Simulation summary

r2SCAN predicts that a dilute Zr solute on Nb's site in Nb3B3C (Cmcm) has a heat of solution at saturation of 0.26 eV and a change of volume of 3.3 Å³ per solute atom.
r2SCAN gives a dilute Sn solute in Y2Ir2O7 (Fd-3m) (remark: it replaces Ir) a heat of solution at saturation of 0.34 eV and a change of volume of 4.6 Å³ per solute atom.
r2SCAN gives the dilute limit of Co doping in Ru5TaZr2Si2 (P4/mbm) (remark: it replaces Ru) a heat of solution at saturation of -0.05 eV, a change of volume of -4.1 Å³ per solute atom and a solute moment of 0.8 μB.
r2SCAN gives the dilute limit of Ga doping in Ni2YGe2 (I4/mmm) (remark: it replaces Ge) a heat of solution at saturation of 0.29 eV and a change of volume of 0.2 Å³ per solute atom.
r2SCAN gives the dilute limit of Sn doping in Al4Sr (I4/mmm) (remark: it replaces Al) a heat of solution at saturation of 0.34 eV, a change of volume of 9.3 Å³ per solute atom and a strongest binding with a neighbouring vacancy of 0.65 eV.
r2SCAN gives the dilute limit of Cu doping in C15 Ni2La (remark: it replaces La) a heat of solution at saturation of 0.13 eV and a change of volume of -9.0 Å³ per solute atom.
r2SCAN gives the dilute limit of Mn doping in CoTiAs (Pnma) (remark: it replaces Ti) a heat of solution at saturation of 0.41 eV, a change of volume of 1.2 Å³ per solute atom and a solute moment of 3.7 μB.
r2SCAN predicts that the dilute limit of La doping in delta-SnAu (P63/mmc) (remark: it replaces Sn) has a heat of solution at saturation of 1.19 eV and a change of volume of 11.7 Å³ per solute atom.
r2SCAN gives the dilute limit of Si doping in GaPd2Sc (Fm-3m) (remark: it replaces Ga) a heat of solution at saturation of 0.54 eV and a change of volume of -2.1 Å³ per solute atom.
r2SCAN gives the dilute limit of W doping in L10 PtCo (P4/mmm) (remark: it replaces Co) a heat of solution at saturation of 0.32 eV, a change of volume of 4.6 Å³ per solute atom and a solute moment of -0.3 μB.
r2SCAN gives the dilute limit of Si doping in In5Ru4La9 (I4/mmm) (remark: it replaces In) a heat of solution at saturation of 0.85 eV and a change of volume of -8.4 Å³ per solute atom.
r2SCAN gives the dilute limit of Y doping in L12 AgCu3 (remark: it replaces Ag) a heat of solution at saturation of 1.43 eV and a change of volume of 10.8 Å³ per solute atom.
r2SCAN gives the dilute limit of Y doping in Al7Co2Mn2 (C2/m) (remark: it replaces Al) a heat of solution at saturation of 2.50 eV and a change of volume of 13.7 Å³ per solute atom.
r2SCAN predicts that dilute C on the B site in CuAl2-type iron hemiboride has a heat of solution at saturation of 1.16 eV, a change of volume of -1.2 Å³ per solute atom and a solute moment of -0.2 μB.
r2SCAN gives a dilute Ga solute in TaW (Fd-3m) (remark: it replaces Ta) a heat of solution at saturation of 1.15 eV and a change of volume of -2.4 Å³ per solute atom.
r2SCAN predicts that a dilute In solute in LiYbSb (Pnma) (remark: it replaces Sb) has a heat of solution at saturation of -0.01 eV and a change of volume of 3.9 Å³ per solute atom.